Calculated properties

compound, case, method, remark, ΔEIS vs. neutral site + HCl(g) [eV], energy of the transition state with respect to the neutral site plus free HCl [eV], ΔEFS vs. neutral site + HCl(g) [eV]
oxygen vacancy (V_O) in the vicinity of the SiO2/Si(001) interface, "5.9 Å into the amorphous SiO2 from interface 1, total charge 0, reaction: Si-Si + HCl → Si-Cl + H-Si", RPBE, one path at one site in one model; may include a change elsewhere in the stack; not checked against measurements, 1.21, 3.26, 1.86